First-principles data

With DFT-PBE, we obtain for LaSH(100) surface in P4/nmm, no. 129 (film thickness 12.2 Å) an IP of 3.81 eV.
With DFT-r2SCAN, we obtain for the (100) surface of TiSiO4 in Cmmm (9.4 Å film) an IP of 7.79 eV.
With PBEsol+D3, we obtain for Li4NF(001) surface in I4_1/a, no. 88 (film thickness 7.4 Å) an IP of 2.07 eV.
Calculations on a (110) slab of wakefieldite (YVO4) (film thickness 10.1 Å) with DFT-PBEsol yield an IP of 7.56 eV.
With r²SCAN+rVV10, we obtain for a 2D sheet of Mo2SeS3 in Cm, no. 8 (2L) (remark: doubtful) an IP of 5.11 eV.
With DFT-PBEsol, we obtain for wurtzite CdS(10-10) surface (film thickness 10.7 Å) an IP of 5.93 eV. Measurements on CdS (P63mc) find an ionisation energy of 7.21 eV.
With optB88-vdW, we obtain for a 2D sheet of tin platinum selenide SnPtSe4 in C2/m, no. 12 (2L) an IP of 5.59 eV.
Calculations on a (010) slab of niobium selenide Nb2Se3 in P2_1/m, no. 11 (film thickness 3.4 Å) with DFT-r2SCAN yield an IP of 4.82 eV.
Calculations on a 2D sheet of BiSbSe2Te in R3m, no. 160 (layer number N = 1) with TPSS yield an IP of 5.65 eV.
With DFT-PBE, we obtain for rhombohedral In2O3(0001) surface (film thickness 9.8 Å) an IP of 6.38 eV. Experiment gives In2O3 (Ia-3) an ionisation energy of 8.15 eV.
With DFT-PBEsol, we obtain for C(10-11) surface in R-3, no. 148 (10.2 Å thick hydrogen-passivated film) an IP of 3.93 eV.
With r²SCAN+D4, we obtain for a 2D sheet of BiSbTe3 in P2/m, no. 10 (layer number N = 1) an IP of 5.31 eV.
Calculations on Cd2PI(11-20) surface in P3m1, no. 156 (film thickness 8.7 Å) with HSE06@PBE yield an IP of 5.75 eV.
Calculations on Ge-III(001) surface (8.9 Å thick hydrogen-passivated film) with DFT-HSE06 yield an IP of 5.44 eV.
With DFT (LDA), we obtain for a 2D sheet of 2H-SnS2 (2L) an IP of 6.83 eV. In experiments on SnS2 (P-3m1), the ionisation energy is 6.54 eV.
With DFT (LDA), we obtain for monoclinic ZrO2(001) surface (film thickness 10.4 Å) an IP of 7.43 eV.